{"compound": "hydroxylated m-HfO2(-111) slab, 2.3 OH nm⁻² terminal and 2.3 OH nm⁻² bridging, after exchanging 3.1 OH per nm² for Cl", "system": "one impact of a neutral 50 eV Ar atom, θ = 0°, aim point 0.1 Å from the topmost Hf atom, impact parameters 1.87 Å to O at the top and 0.10 Å to Hf at 1.0 Å below the top, T = 0 K, depth positive below the host's topmost atom and negative above", "method": "r2SCAN molecular dynamics", "remark": "the pseudopotentials make the closest collision's repulsion too high; the total energy wasn't well conserved; one trajectory, not a mean", "increase in potential energy at t = 0.8 fs [eV]": -0.02, "increase in potential energy at t = 5 fs [eV]": 0.02, "increase in potential energy at t = 9.2 fs [eV]": 0.28, "increase in potential energy at t = 13.4 fs [eV]": 1.17, "increase in potential energy at t = 17.7 fs [eV]": 4.91, "increase in potential energy at t = 23.6 fs [eV]": 39.25}